DFT results

At the PBE level, a two-dimensional structure of Hf2S2TeSe (remark: doubtful: it includes the strain energy of another functional's geometry) shows an energy of mixing from HfSSe and HfSTe as such sheets of 0.829 meV/atom. At the PBE level, a two-dimensional structure of Hf4S4Te3Se shows an energy of mixing from HfSSe and HfSTe as such sheets of 0.074 meV/atom.